Simulation summary

rhombohedral Ta2V3Cu in No. 166; PET-OMat-S (machine-learned potential); lowest Γ-point phonon frequency excluding acoustic modes (imaginary reported as negative): 128.5 cm-1
CuBS2 in I-42d; AFQMC; E_coh: 4.421 eV/atom
cubic CrNb in No. 221; RPA@r2SCAN; ΔH_f: 0.05 eV/atom
rhombohedral CdSiF6 in No. 148, (10-10) biaxial strain, ε = -2%; SevenNet-0 (machine-learned potential); lowest Γ-point phonon frequency excluding acoustic modes (imaginary reported as negative): 98.97 cm-1